We ran rev-vdW-DF2 on H2O2 adsorbed on O-precovered Mo(110) with 10.7 O atoms per nm² (in-plane cell area 1.12 nm²) (remark: an adsorbed state may be short-lived; the layer has a lower arrangement that the search missed) and found that its shortest O–Mo bond length between adsorbate and surface is 2.30 Å, its r(O–H) within the adsorbate is 0.99 Å and its d(O–O) in the adsorbate is 1.48 Å.